{"compound": "zinc-blende indium arsenide", "space_group": "F-43m", "system": "beryllium-for-indium substitution, Δμi = 0 for all elements, relative to the elemental phases", "method": "rev-vdW-DF2 with HSE06 band edges", "remark": "not checked against measurements", "formation energy with Fermi level in mid gap [eV]": 0.44, "most stable charge with Fermi level in mid gap [e]": -1}
{"compound": "ordered Sc0.125Al0.875N", "space_group": "Cm", "system": "ruthenium-for-scandium substitution, ordered compound, μi set to the pure elements", "method": "r2SCAN with HSE06 band edges", "remark": "not checked against measurements", "formation energy with Fermi level in mid gap [eV]": 6.07, "most stable charge with Fermi level in mid gap [e]": 1}
{"compound": "ferroelectric orthorhombic hafnium oxide", "system": "silicon interstitial defect, Δμi = 0 for all elements, relative to the elemental phases", "method": "HSE06 hybrid DFT", "remark": "a lower state may be missing; not checked against measurements", "formation energy with Fermi level in mid gap [eV]": 2.17, "most stable charge with Fermi level in mid gap [e]": 4, "formation energy with Fermi level at valence band top (charge +4) [eV]": -9.97, "formation energy with Fermi level at valence band top (charge +2) [eV]": -2.24, "formation energy with Fermi level at valence band top (charge 0) [eV]": 6.77, "formation energy with Fermi level at valence band top (charge -2) [eV]": 16.77}
{"compound": "MgO", "space_group": "Fm-3m", "system": "Rh on Mg's site, with the pure elements as reservoirs", "method": "rev-vdW-DF2 with HSE06 band edges", "remark": "not checked against measurements", "formation energy with Fermi level in mid gap [eV]": 5.39, "most stable charge with Fermi level in mid gap [e]": 1}
{"compound": "hafnium silicate", "space_group": "I4_1/amd", "system": "germanium-for-silicon substitution, Δμi = 0 for all elements, relative to the elemental phases", "method": "r2SCAN with HSE06 band edges", "remark": "not checked against measurements", "formation energy with Fermi level in mid gap [eV]": 4.02, "most stable charge with Fermi level in mid gap [e]": 0.00}
{"compound": "A-lanthanum oxide", "system": "tungsten-for-lanthanum substitution, Δμi = 0 for all elements, relative to the elemental phases", "method": "rev-vdW-DF2 with HSE06 band edges", "remark": "not checked against measurements", "formation energy with Fermi level in mid gap [eV]": 4.43, "most stable charge with Fermi level in mid gap [e]": 3}
{"compound": "zinc-blende GaP", "space_group": "F-43m", "system": "Ru on Ga's site, with the pure elements as reservoirs", "method": "HSE06 hybrid DFT", "remark": "a hybrid suits this metal reservoir poorly; not checked against measurements", "formation energy with Fermi level in mid gap [eV]": 1.64, "most stable charge with Fermi level in mid gap [e]": 0.00, "formation energy with Fermi level at valence band top (charge +1) [eV]": 0.90, "formation energy with Fermi level at valence band top (charge 0) [eV]": 1.64, "formation energy with Fermi level at valence band top (charge -1) [eV]": 3.00, "formation energy with Fermi level at valence band top (charge -2) [eV]": 5.13}
{"compound": "rutile MgF2", "space_group": "P42/mnm", "system": "H on F's site, with the pure elements as reservoirs", "method": "HSE06 hybrid DFT", "remark": "not checked against measurements", "formation energy with Fermi level in mid gap [eV]": 5.29, "most stable charge with Fermi level in mid gap [e]": 0.00, "formation energy with Fermi level at valence band top (charge +2) [eV]": -3.03, "formation energy with Fermi level at valence band top (charge 0) [eV]": 5.29}
{"compound": "polar orthorhombic zirconia", "system": "silicon-for-zirconium substitution, Δμi = 0 for all elements, relative to the elemental phases", "method": "HSE06 hybrid DFT", "remark": "a hybrid suits this metal reservoir poorly; not checked against measurements", "formation energy with Fermi level in mid gap [eV]": 4.53, "most stable charge with Fermi level in mid gap [e]": 0.00, "formation energy with Fermi level at valence band top (charge 0) [eV]": 4.53, "formation energy with Fermi level at valence band top (charge -2) [eV]": 14.32}
{"compound": "ordered Hf0.5Zr0.5O2", "space_group": "P-1", "system": "lead-for-zirconium substitution, ordered compound, μi set to the pure elements", "method": "r2SCAN with HSE06 band edges", "remark": "not checked against measurements", "formation energy with Fermi level in mid gap [eV]": 8.79, "most stable charge with Fermi level in mid gap [e]": 0.00}
{"compound": "alpha-quartz SiO2", "space_group": "P3221", "system": "interstitial Au, with the pure elements as reservoirs", "method": "rev-vdW-DF2 with HSE06 band edges", "remark": "a lower state may be missing; not checked against measurements", "formation energy with Fermi level in mid gap [eV]": 4.00, "most stable charge with Fermi level in mid gap [e]": 1}
{"compound": "2H-WSe2", "space_group": "P63/mmc", "system": "P on Se's site, with the pure elements as reservoirs", "method": "HSE06 hybrid DFT", "remark": "not checked against measurements", "formation energy with Fermi level in mid gap [eV]": 0.81, "most stable charge with Fermi level in mid gap [e]": -1, "formation energy with Fermi level at valence band top (charge 0) [eV]": 1.35, "formation energy with Fermi level at valence band top (charge -1) [eV]": 1.57}